Calculated properties

1. low-density a-InGaZnO₄ (ρ = 5.24 g/cm³), In atom (bonded to 6 O; to 5 O without the defect; 3.13 Å from the defect) at interstitial H (charge -1; as a hydroxyl; nearest metals Ga at 2.5 Å, In at 2.6 Å, In at 2.8 Å, In at 2.8 Å and In at 3.1 Å): r2SCAN meta-GGA (remark: such values missed their lab check, which had only other elements; a learned potential made the glass; metals trap two of the electrons, and in HSE06 such forms are almost never as stable as charge +1) C_Q (e²qQ/h) of ¹¹⁵In 217 MHz, quadrupolar asymmetry parameter ηQ 0.83